formula	space group	system	functional	theoretical minimum vertical band gap [eV]	observed
TaVMoO8	Cm	+1% uniaxial strain along [001]	HSE06	2.780	-
wurtzite aluminum phosphide	-	-	GW (G₀W₀@LDA)	3.234	AlP (cubic, F-43m): smallest direct gap = 3.6 eV (4.2 K, at Γ point)
BaCaF4	R-3m	+1% (0001) biaxial strain	PBE	6.481	-
ZrCl4 (zirconium tetrachloride)	P2/c	-	GLLB-SC	6.008	-